Simulation summary

Q: What does GGA-PBEsol give for titanium on the scandium site in ScZr3O (No. 221) (on 1 of 8 sublattice sites)?
A: The substitutional energy is 0.0 eV.

Task: estimate the GGA-PBEsol result for a thin film exposing the (11-20) face of Cs3K2AuAs2 (around 9 Å in thickness, indices relative to the ordered structure's axes, outermost Au exchanged for In).
Answer: work function φ 2.4 eV